DFT results

one Ru atom on free-standing monolayer 1H-WS2 with one S vacancy in the upper face, where it lands from above / r2SCAN+rVV10 (remark: this method missed its lab check) / signed height from the midplane of the layer, positive above: 1.94 Å
Ni (single atom) / free-standing 1L h-BN with one V_N, adatom site after deposition from below / r2SCAN+rVV10 (remark: this method missed its lab check) / signed height from the midplane of the layer, positive above: -1.32 Å
isolated Ru atom on free-standing monolayer h-BN with a 55-77 Stone-Wales defect, landing site when arriving from above / r2SCAN+rVV10 (remark: this method missed its lab check; the atom heals the defect) / signed height from the midplane of the layer, positive above: 1.80 Å
lone iridium atom on a free-standing one-layer 1H-WS$_2$ membrane with one missing S atom in the top face, landing site when arriving from above / r2SCAN+rVV10 (remark: this method missed its lab check) / signed height from the midplane of the layer, positive above: 1.78 Å
lone copper atom on a free-standing one-layer 1H-TaS$_2$ membrane with one missing S atom in the top face, adatom site after deposition from below / rev-vdW-DF2 (remark: the same calculation in r2SCAN+rVV10 missed its lab check) / signed height from the midplane of the layer, positive above: -2.01 Å
one Li atom on free-standing monolayer GaS with one S vacancy in the upper face, where it lands from below / r2SCAN+rVV10 (remark: this method missed its lab check) / signed height from the midplane of the layer, positive above: -3.68 Å
one Ta atom on free-standing monolayer 1T-HfSe2 with one Se vacancy in the upper face, where it lands from above / r2SCAN+rVV10 (remark: this method missed its lab check) / signed height from the midplane of the layer, positive above: 2.09 Å
one Al atom on a suspended 1H-MoS$_2$ monolayer having a single upper-face S vacancy, with 2% biaxial tensile strain, at the first-order saddle point of the penetration path / r2SCAN+rVV10 / signed height from the midplane of the layer, positive above: -0.79 Å / net Bader charge of Al: 2.26 e / Hirshfeld moment on Al: 0.04 Bohr magnetons / total spin magnetic moment: 1 Bohr magnetons / nearest-neighbour Al–S distance: 2.10 Å / nearest-neighbour Al–Mo distance: 2.46 Å
lone palladium atom on a free-standing one-layer 1H-MoTe$_2$ membrane with one missing Te atom in the top face, at the first-order saddle point of the penetration path / r2SCAN+rVV10 / signed height from the midplane of the layer, positive above: -2.10 Å / net Bader charge of Pd: -0.29 e / Hirshfeld moment on Pd: 0.00 Bohr magnetons / total spin magnetic moment: 0 Bohr magnetons / nearest-neighbour Pd–Te distance: 2.43 Å / nearest-neighbour Pd–Mo distance: 2.55 Å
one Ta atom on free-standing monolayer 1H-WSe2 with a vacancy of one W and three of its Se neighbours (cut from the upper face), where it lands from above / r2SCAN+rVV10 (remark: this method missed its lab check) / signed height from the midplane of the layer, positive above: 0.27 Å
one Li atom on free-standing monolayer 1H-MoTe2 with one Te vacancy in the upper face, where it lands from below / r2SCAN+rVV10 (remark: this method missed its lab check) / signed height from the midplane of the layer, positive above: -3.42 Å
Ag single atom on defective free-standing 1H-WS$_2$ monolayer with a four-atom vacancy (1 W + 3 neighbouring S) cut from the upper side, landing site when arriving from above / r2SCAN+rVV10 (remark: this method missed its lab check) / signed height from the midplane of the layer, positive above: 1.65 Å
one Cr atom on free-standing monolayer InSe with one Se vacancy in the upper face, where it lands from above / r2SCAN+rVV10 (remark: this method missed its lab check) / signed height from the midplane of the layer, positive above: 2.80 Å
one Fe atom on free-standing monolayer 1T-SnS2 with one S vacancy in the upper face, at its deepest site / r2SCAN+rVV10 / signed height from the midplane of the layer, positive above: -0.90 Å / net Bader charge of Fe: 0.55 e / Hirshfeld moment on Fe: 2.04 Bohr magnetons / total spin magnetic moment: 2 Bohr magnetons / nearest-neighbour Fe–S distance: 2.26 Å / nearest-neighbour Fe–Sn distance: 2.49 Å
one Na atom on a suspended 1H-MoS$_2$ monolayer having a single upper-face S vacancy, with 2% biaxial tensile strain, at the first-order saddle point of the penetration path / r2SCAN+rVV10 / signed height from the midplane of the layer, positive above: -0.67 Å / net Bader charge of Na: 0.78 e / Hirshfeld moment on Na: 0.00 Bohr magnetons / total spin magnetic moment: 1 Bohr magnetons / nearest-neighbour Na–S distance: 2.36 Å / nearest-neighbour Na–Mo distance: 2.49 Å
K single atom on defective free-standing 1H-WSe$_2$ monolayer with a four-atom vacancy (1 W + 3 neighbouring Se) cut from the upper side, at the first-order saddle point of the penetration path / r2SCAN+rVV10 / signed height from the midplane of the layer, positive above: -0.58 Å / net Bader charge of K: 0.72 e / Hirshfeld moment on K: 0.02 Bohr magnetons / total spin magnetic moment: 1 Bohr magnetons / nearest-neighbour K–Se distance: 2.86 Å / nearest-neighbour K–W distance: 3.25 Å
one Sb atom on free-standing monolayer 1T-PtSe2 with one Se vacancy in the upper face, where it lands from above / r2SCAN+rVV10 (remark: this method missed its lab check) / signed height from the midplane of the layer, positive above: 1.54 Å
one Mn atom on free-standing monolayer 1H-WS2 with one S vacancy in the upper face, at the transition state for passing through / r2SCAN+rVV10 / signed height from the midplane of the layer, positive above: -0.55 Å / net Bader charge of Mn: 0.51 e / Hirshfeld moment on Mn: 1.76 Bohr magnetons / total spin magnetic moment: 1 Bohr magnetons / nearest-neighbour Mn–W distance: 2.18 Å / nearest-neighbour Mn–S distance: 2.18 Å
Ir adatom on free-standing O-doped 1H-MoSe$_2$ monolayer (one upper-face Se replaced by O), landing site when arriving from above / r2SCAN+rVV10 (remark: this method missed its lab check) / signed height from the midplane of the layer, positive above: 2.27 Å
lone bismuth atom on a free-standing one-layer 1H-TaS$_2$ membrane with one missing S atom in the top face, adatom site after deposition from below / rev-vdW-DF2 (remark: the same calculation in r2SCAN+rVV10 missed its lab check) / signed height from the midplane of the layer, positive above: -3.19 Å
one Co atom on free-standing monolayer 1H-MoTe2 with O in place of one Te of the upper face, at the transition state for passing through / r2SCAN+rVV10 / signed height from the midplane of the layer, positive above: -2.09 Å / net Bader charge of Co: -0.03 e / Hirshfeld moment on Co: 1.04 Bohr magnetons / total spin magnetic moment: 1 Bohr magnetons / nearest-neighbour Co–Mo distance: 2.21 Å / nearest-neighbour Co–Te distance: 2.37 Å
1T-ZrS$_2$ monolayer, free-standing, with one top-side S point vacancy and one Cu atom, at the first-order saddle point of the penetration path / r2SCAN+rVV10 / signed height from the midplane of the layer, positive above: 0.17 Å / net Bader charge of Cu: -0.22 e / nearest-neighbour Cu–Zr distance: 2.52 Å / nearest-neighbour Cu–S distance: 2.56 Å / deformation energy of the sheet: 0.16 eV
1T-HfS$_2$ monolayer, free-standing, with one top-side S point vacancy and one Fe atom, landing site when arriving from above / r2SCAN+rVV10 (remark: this method missed its lab check) / signed height from the midplane of the layer, positive above: 1.84 Å
one In atom on free-standing monolayer 1H-MoTe2 with O in place of one Te of the upper face, at the transition state for passing through / r2SCAN+rVV10 / signed height from the midplane of the layer, positive above: -2.40 Å / net Bader charge of In: 0.51 e / Hirshfeld moment on In: 0.03 Bohr magnetons / total spin magnetic moment: 1 Bohr magnetons / nearest-neighbour In–Te distance: 2.64 Å / nearest-neighbour In–Mo distance: 2.97 Å
one Nb atom on free-standing monolayer 1H-MoS2 with O in place of one S of the upper face, where it lands from below / r2SCAN+rVV10 (remark: this method missed its lab check) / signed height from the midplane of the layer, positive above: -2.95 Å
one Ir atom on a suspended 1H-MoS$_2$ monolayer having a single upper-face S vacancy, with 6% biaxial tensile strain, at the first-order saddle point of the penetration path / r2SCAN+rVV10 / signed height from the midplane of the layer, positive above: -0.65 Å / net Bader charge of Ir: -0.13 e / Hirshfeld moment on Ir: 0.05 Bohr magnetons / total spin magnetic moment: 1 Bohr magnetons / nearest-neighbour Ir–S distance: 2.22 Å / nearest-neighbour Ir–Mo distance: 2.45 Å
lone copper atom on a free-standing one-layer 1H-MoSe$_2$ membrane with one missing Se atom in the top face, landing site when arriving from above / r2SCAN+rVV10 (remark: this method missed its lab check) / signed height from the midplane of the layer, positive above: 1.74 Å
single Cu atom on freestanding 1H-MoS$_2$ monolayer with two adjacent S vacancies in the top S layer, at the first-order saddle point of the penetration path / r2SCAN+rVV10 / signed height from the midplane of the layer, positive above: -0.29 Å / net Bader charge of Cu: 0.09 e / Hirshfeld moment on Cu: 0.14 Bohr magnetons / total spin magnetic moment: 1 Bohr magnetons / nearest-neighbour Cu–S distance: 2.17 Å / nearest-neighbour Cu–Mo distance: 2.34 Å
one V atom on free-standing monolayer 1H-WS2 with two neighbouring S vacancies in the upper face, where it lands from above / r2SCAN+rVV10 (remark: this method missed its lab check) / signed height from the midplane of the layer, positive above: 1.90 Å
Y single atom on defective free-standing 1H-WS$_2$ monolayer with a four-atom vacancy (1 W + 3 neighbouring S) cut from the upper side, adatom site after deposition from below / r2SCAN+rVV10 (remark: this method missed its lab check) / signed height from the midplane of the layer, positive above: -1.47 Å
one Mn atom on free-standing monolayer 1T-HfS2 with one S vacancy in the upper face, at the transition state for passing through / r2SCAN+rVV10 / signed height from the midplane of the layer, positive above: 0.45 Å / net Bader charge of Mn: 0.30 e / nearest-neighbour Mn–S distance: 2.57 Å / nearest-neighbour Mn–Hf distance: 2.61 Å / deformation energy of the sheet: 0.33 eV
one tungsten atom on an unsupported GaSe monolayer with one selenium vacancy on the upper side, at the first-order saddle point of the penetration path / r2SCAN+rVV10 / signed height from the midplane of the layer, positive above: -3.72 Å / net Bader charge of W: 0.81 e / Hirshfeld moment on W: 3.46 Bohr magnetons / total spin magnetic moment: 4 Bohr magnetons / nearest-neighbour W–Se distance: 2.40 Å / deformation energy of the sheet: 2.88 eV